Calculated properties

α-cristobalite SiO2(101) with 4.9 single silanols per nm², band of the bend of OH bonded to Si (the highest in wavenumber of 3 such; one mode per cell) at the reacting site after the step Mo(CO)6 → Mo(CO)5* + CO, 1.6 nm² cell / r2SCAN+rVV10 (remark: not checked against measurements; the product may have lower forms) / IR intensity per cell from the dynamic dipole normal to the surface 2.6 km/mol
otherwise hydrogen-covered silicon (110) face, band of the bend of SiH bonded to Ge and two Si (2 modes per cell) at the reacting site before the step GeH3* → GeH* + H2(g) (at two bonded surface atoms (Ge-GeH3 and Ge-H)), 1.3 nm² cell / PBEsol (remark: not checked against measurements) / IR intensity per cell from the dynamic dipole normal to the surface 0.8 km/mol